DFT results

According to HSE06 hybrid DFT, YSb₃Te₇Se₂ (space group C222₁, no. 20) has a theoretical least direct gap of 1.20 eV and a theoretical band gap with spin-orbit coupling of 0.89 eV. According to HSE06+D3, ScAsO3 (space group R-3) (temperature: 300) has a mean lattice thermal conductivity with one isotope of each element at 300 K by the Boltzmann equation in HSE06 of 15.70 W/(m K), a share of the heat-carrying phonons' scattering that is by four-phonon collisions at 300 K by the Boltzmann equation in HSE06 of 3.4 % and a free path beyond which half of the heat is carried at 300 K by the Boltzmann equation in HSE06 of 71.3 nm. At the r²SCAN+U level, V₅O₆ (space group P1̄, no. 2) shows a shear modulus of 100 GPa and a Young's modulus of 251 GPa. According to Boltzmann equation in r²SCAN, LuVIr2SbAs (space group P-4m2) (temperature: 300) has a mean lattice thermal conductivity in r2SCAN at 300 K of 10.0 W/(m K), a lattice thermal conductivity in its worst direction at 300 K by the Boltzmann equation in r2SCAN of 9.26 W/(m K), a ratio of the best direction's lattice thermal conductivity to the worst's at 300 K by the Boltzmann equation in r2SCAN of 1.13, a mean width of the phonons, as a share of their frequency, at 300 K by the Boltzmann equation in r2SCAN of 0.70 % and a share of the lattice thermal conductivity that is tunnelling between modes at 300 K by the Boltzmann equation in r2SCAN of 0.86 %. According to r2SCAN meta-GGA, the Li₁₀Au₃Zn₄GaAl₂As₁₀(131) surface (space group C2, no. 5) has a surface energy of 0.55 J/m². At the r2SCAN meta-GGA level, Li₄Ni₃Ti₂O₉ (space group C2/m, no. 12) shows a bulk modulus of 161 GPa. According to HSE06 hybrid DFT, MgMnTeO₆ (space group P3̄1c, no. 163) has a magnetic moment of 0.00 μB per atom. At the r2SCAN meta-GGA level, Cs₄SnO₄ (space group C2/c, no. 15) shows a formation energy of -1.62 eV per atom. At the DFT (PBEsol) level, Ag2CdP8 (space group P21/c) (temperature: 300) shows a lattice thermal conductivity along c at 300 K by the Boltzmann equation in PBEsol of 0.97 W/(m K). At the r2SCAN meta-GGA level, Al₄Rh₂O₉ (space group C2/m, no. 12) shows a lattice thermal conductivity in its best direction at 300 K by the Boltzmann equation in r2SCAN of 40.63 W/(m K). At the r²SCAN+D4 level, MoSi2 (space group P63/mmc) shows a magnetic moment of 0.00 μB per atom. At the Boltzmann transport with scattering in proportion to the density of states (r²SCAN's bands fitted to HSE06's, with spin-orbit coupling) level, LaScPd₂Bi₂ (space group R3m, no. 160) (temperature: 300, bands: hse06) shows a Seebeck coefficient without doping at 300 K, with scattering in proportion to the density of states of 296 μV/K.